Simulation summary

When gaseous Si(SiCl3) (name: (trichlorosilyl)silicon) is calculated with PBE0-D3(BJ)//ωB97X-D3(BJ) (remark: not checked against measurements), the vertical ionization energy is 7.88 eV, the AIE (cation rearranges) is 7.48 eV, the VEA is 1.21 eV, the AEA is 2.46 eV and the vertical detachment energy of the anion is 2.91 eV.
When gaseous CrO2(OH) (name: hydroxodioxochromium) is calculated with CCSD(T)//ωB97X-D3(BJ) (remark: not checked against measurements; a large triples correction; spin-contaminated), the vertical ionization energy is 10.05 eV and the IP_ad is 9.84 eV.
When gaseous RuS3 (name: ruthenium trisulfide) is calculated with r2SCAN-D4//ωB97X-D3(BJ) (remark: not checked against measurements), the vertical ionization energy is 9.27 eV and the VEA is 2.79 eV.
When gaseous FeCl(CO)3 (name: tricarbonylchloroiron) is calculated with r2SCAN-D4//ωB97X-D3(BJ) (remark: not checked against measurements; a ground state's spin is unsure), the vertical ionization energy is 8.80 eV, the IP_ad is 8.54 eV, the VEA is 1.64 eV and the AEA is 3.02 eV.
When gaseous SbMe2(SMe) (name: (methanethiolato)dimethylantimony) is calculated with ωB97M-V//ωB97X-D3(BJ) (remark: not checked against measurements), the vertical ionization energy is 8.41 eV, the IP_ad is 7.90 eV, the AEA is 0.04 eV and the vertical detachment energy of the anion is 0.81 eV.
We ran r2SCAN-D4//ωB97X-D3(BJ) on gaseous Ru(EtCp) (name: (ethylcyclopentadienyl)ruthenium) and found that its vertical ionization energy is 5.56 eV.
When gaseous SnH3(NEt2) (name: (diethylamido)trihydridotin) is calculated with PBE0-D3(BJ)//ωB97X-D3(BJ) (remark: not checked against measurements), the vertical ionization energy is 7.69 eV and the IP_ad is 7.13 eV.
We ran PBE0-D3(BJ)//ωB97X-D3(BJ) on gaseous SiH2(nPr) (name: dihydrido(propyl)silicon) (remark: not checked against measurements) and found that its vertical ionization energy is 8.01 eV, its IP_ad is 6.94 eV, its VEA is 0.58 eV and its vertical detachment energy of the anion is 1.58 eV.
We ran ωB97M-V//ωB97X-D3(BJ) on gaseous CuH(acac) (name: (acetylacetonato)hydridocopper) (remark: not checked against measurements) and found that its vertical ionization energy is 8.80 eV and its AIE (cation rearranges) is 6.30 eV.
We ran PBE0-D3(BJ)//ωB97X-D3(BJ) on gaseous ZnMe2(SMe2) (name: (dimethyl sulfide)dimethylzinc) (remark: not checked against measurements) and found that its vertical ionization energy is 8.40 eV and its IP_ad is 7.54 eV.
We ran ωB97M-V//ωB97X-D3(BJ) on gaseous Co(SiCl3)(CO)3 (name: tricarbonyl(trichlorosilyl)cobalt) (remark: not checked against measurements; the double hybrid and the other functionals disagree) and found that its vertical ionization energy is 8.15 eV, its IP_ad is 7.28 eV, its AEA is 2.84 eV and its vertical detachment energy of the anion is 3.54 eV.
When gaseous ZrCl2(OMe) (name: dichloro(methoxo)zirconium) is calculated with CCSD(T)//ωB97X-D3(BJ) (remark: not checked against measurements), the vertical ionization energy is 7.37 eV, the IP_ad is 7.16 eV, the VEA is 0.95 eV, the AEA is 1.02 eV and the vertical detachment energy of the anion is 1.07 eV.
We ran PBE0-D3(BJ)//ωB97X-D3(BJ) on gaseous AgS (name: silver monosulfide) (remark: not checked against measurements) and found that its vertical ionization energy is 8.43 eV, its IP_ad is 8.40 eV, its VEA is 1.85 eV, its AEA is 1.86 eV and its vertical detachment energy of the anion is 1.87 eV.
We ran r2SCAN-D4//ωB97X-D3(BJ) on gaseous TeI3 (name: tellurium triiodide) (remark: not checked against measurements) and found that its vertical ionization energy is 7.85 eV, its IP_ad is 7.43 eV and its AEA is 3.59 eV.
When gaseous ZrI (name: zirconium monoiodide) is calculated with ωB97M-V//ωB97X-D3(BJ) (remark: a ground state's spin is unsure), the vertical ionization energy is 6.49 eV.
We ran ωB97M-V//ωB97X-D3(BJ) on gaseous SbOBr (name: bromooxoantimony) (remark: not checked against measurements) and found that its vertical ionization energy is 10.04 eV, its IP_ad is 9.71 eV, its VEA is 1.81 eV, its AEA is 2.05 eV and its vertical detachment energy of the anion is 2.20 eV.